Computed values

formula	symmetry	system	method	result
Mg<sub>3</sub>CdTe<sub>4</sub>	P-43m	sodium substituting for cadmium (Na<sub>Cd</sub>), an ordered alloy	DD-RSH-CAM	distance from the Na atom to its nearest neighbour, Te (charge +1) 2.83 Å; displacement of the Na atom from the lattice site (charge +1) 0.75 Å; distance from the Na atom to its nearest neighbour, Te (charge 0) 2.93 Å; displacement of the Na atom from the lattice site (charge 0) 0.01 Å; distance from the Na atom to its nearest neighbour, Te (charge -1) 2.95 Å; displacement of the Na atom from the lattice site (charge -1) 0.03 Å
rhombohedral Bi<sub>2</sub>Te<sub>3</sub>	-	sodium interstitial (Na<sub>i</sub>)	HSE	distance from the Na atom to its nearest neighbour, Te (charge +1) 3.02 Å